Simulation summary

Ba₂MnV₂O₇ [P-42₁m] was studied in r²SCAN, where its theoretical density equals 4.50 g/cm³, its formation energy with respect to competing phases equals 94 meV atom⁻¹ and its cohesive energy E_c equals 5.81 eV/atom.